First-principles data

* hydrogen-terminated Ge(111) surface, neutral In atom on Ge's site, 1.25 nm² simulation cell: HSE06-D3(BJ)//r2SCAN+rVV10 (remark: r2SCAN+rVV10 missed its lab check) segregation energy to the first (surface) atomic layer, referenced to the eighth layer (negative if favorable) 0.13 eV, segregation energy from the eighth atomic layer to the second atomic layer (negative if favourable) 0.02 eV, segregation energy from the eighth atomic layer to the third atomic layer (negative if favourable) -0.06 eV, segregation energy from the eighth atomic layer to the fourth atomic layer (negative if favourable) 0.01 eV, segregation energy from the eighth atomic layer to the top atomic layer, with that site's H gone to the gas as ½ H₂ (negative if favourable) -0.08 eV